Calculated properties

r2SCAN run on La3PbSn6 [#65] finished: net spin moment = 0.00 μB per atom
r2SCAN run on Cu3Au2 [#83] finished: mass per unit volume = 13.91 g/cc, E_hull (compound itself excluded from the hull) = 8 meV atom⁻¹, atomization energy per atom = 3.73 eV/atom, density of states at the Fermi energy = 0.27 per eV per atom